Computed values

Task: estimate the transition-state theory on r²SCAN+rVV10 result for one HF molecule in hydrogenated amorphous silicon nitride (a-SiN:H, 20 at.% H, Si₄₄N₆₂H₂₆ supercell) (closest guest–host pair H···N at 1.40 Å, in one cell's bottleneck, bounded by a ring of 9 Si plus 9 N and centred 1.58 Å from the nearest atom of the glass without the guest) (remark: not checked against measurements; the glass is a bond-switching model; may hold only below about 10^-1 Pa; for the intact gas, which may also react with the glass; uncertain by an order of magnitude or more; a real film may be far more permeable).
Answer: log10 of the permeability in mol/(m s Pa) (that cell's, dilute gas, 25 °C) -13.9

Task: estimate the r²SCAN+rVV10 result for Pca2₁ ZrO₂ with 6.25% Sc on cation sites, compensated by vacancies on 1.56% of O sites ((111) thin film under +2% epitaxial strain, equal biaxial, one Zr₃₀Sc₂O₆₃ SQS supercell, single-domain, Cartesian 1 along the longest lattice vector of the polar cell, 3 along +P with fluorite as the zero of polarization) (remark: not checked against measurements).
Answer: elastic constant C11 293 GPa, elastic constant C22 365 GPa, elastic constant C33 372 GPa, elastic constant C23 115 GPa, elastic constant C13 80 GPa and elastic constant C12 107 GPa

Task: estimate the B2GP-PLYP-D3(BJ)//ωB97X-D3(BJ) result for gaseous Mo(EtCp)(CO)⁻ (triplet, anion of: carbonyl(ethylcyclopentadienyl)molybdenum) (remark: a ground state's spin is unsure; spin-contaminated; an electronic state is unsure).
Answer: electronic energy of the quintet relative to the triplet 0.05 eV

Task: estimate the r²SCAN+rVV10//rev-vdW-DF2 result for the dissociation of adsorbed Al(CH₃)₂Br into adsorbed Al(CH₃)₂ and Br on the Al/Sc-terminated Al₃Sc(111) surface (remark: this method puts whole depositions too far uphill).
Answer: reaction energy (each species adsorbed separately) -0.29 eV

Q: What does RPBE//rev-vdW-DF2 give for C₂H₆ on Al-terminated Al₃Ta(110) (remark: the same calculation in rev-vdW-DF2 missed its lab check)?
A: The adsorption energy (negative if bound) is 0.08 eV and the formation energy (against CH4(g) and H2(g)) is 0.91 eV.

Q: What does r²SCAN give for the bound vacancy–boron pair in Ru in P6₃/mmc (B coordinated by 8 Ru)?
A: The Bader charge of B is -0.13 e and the Bader volume of B is 9.2 Å³.

Task: estimate the LAK on r²SCAN geometries result for an O atom (neighbours In at 2.11 Å (which has 5 O), In at 2.13 Å (6 O), In at 2.30 Å (5 O), In at 2.38 Å (6 O); 1.7 Å from the defect) at an O vacancy (charge +2; the missing O was bonded to 3 In; nearest metals In at 2.0 Å, In at 2.3 Å, In at 2.7 Å, In at 3.2 Å and In at 3.3 Å) in amorphous InZnO_x (In/Zn = 5/1) (remark: such values missed their lab check; a learned potential made the glass).
Answer: quadrupole coupling C_Q of ¹⁷O -2.23 MHz and field-gradient asymmetry η 0.35

Task: estimate the CCSD(T)//ωB97X-D3(BJ) result for the appearance of Br⁺ from gaseous BeBr₂ under electron impact (co-products: BeBr + 2 e⁻) (remark: not checked against measurements).
Answer: thermochemical threshold energy at 0 K 16.50 eV